At the rev-vdW-DF2 level, the band of the bend of SiH bonded to two Cl and Si (the higher in wavenumber of 2 such; one mode per cell) at the reacting site after the step SiH2Cl2(g) → SiHCl2* + H* (at two bonded surface atoms (bare Si and bare Si)) on otherwise H-covered Si(110) (1.3 nm² cell) (remark: the product may have lower forms) shows a harmonic wavenumber of 756 cm-1.
According to RPBE at r2SCAN's lattice, F on O's site next to interstitial H in α-quartz SiO2 (P3221) (charge 0, C1 symmetry, local vibrational mode: the 3rd highest of 4, mainly a stretch of Si-F, in a phonon gap) (remark: its lab check passed, but had no case like this) has a harmonic wavenumber of 896 cm-1.